First-principles data

PET-OMat-S (machine-learned potential) predicts that Fe_Al (site 4 of 5) in Pt3NiAl5 (space group P3m1) (1 in every 20 substituted) has a substitution energy E_sub of 2.1 eV.
MS1 predicts that Li_Si (site 3 of 5) in 15R-SiC (1 in every 35 substituted) (remark: doubtful: it includes the strain energy of another functional's geometry) has a substitution energy E_sub of 5.1 eV.
GGA-PBEsol predicts that Ra_Fr in FrScSe2 (space group P63/mmc) (1 in every 8 substituted) (remark: doubtful) has a substitution energy E_sub of -0.4 eV.
PET-OMat-S (machine-learned potential) predicts that Bi_Sn in Pd3Sn2S2 (space group I213) (1 in every 8 substituted) has a substitution energy E_sub of 0.3 eV.
SevenNet-0 (machine-learned potential) predicts that Zn substituting for Ga in W3Ga (space group Pm-3n) (1 in 8) has a substitution energy E_sub of 0.6 eV.
MACE-MPA-0 (machine-learned potential) gives Rh_Cr in L12 CrPt3 (space group Pm-3m) (1 in every 8 substituted) a substitution energy E_sub of 1.3 eV.
HSE06 hybrid DFT gives N_O (site 3 of 4) in dolerophanite (Cu2SO5) (1 in every 20 substituted) a substitution energy E_sub of 5.0 eV.
MS-PBEl gives Cd_Ta in TaPd (space group P4/nmm) (1 in every 16 substituted) (remark: doubtful: it includes the strain energy of another functional's geometry) a substitution energy E_sub of 1.0 eV.
PET-OMAD-S (machine-learned potential) predicts that Cd_Mg in MgSc2CSn (space group P2/m) (1 in every 6 substituted) has a substitution energy E_sub of 0.9 eV.
HSE06 hybrid DFT predicts that Cr_Mo in Chevrel-phase Mo3S4 (1 in every 12 substituted) (remark: doubtful: it includes the strain energy of another functional's geometry) has a substitution energy E_sub of 1.4 eV.
r2SCAN meta-GGA predicts that Ga_Pt in CsHPtF6 (space group C2) (1 in every 4 substituted) has a substitution energy E_sub of -4.3 eV.
HSE06 hybrid DFT gives Pd substituting for Cu (next to 3 Ga and 6 La) in LaCuGa (space group P31m) (1 in 18) a substitution energy E_sub of -1.7 eV.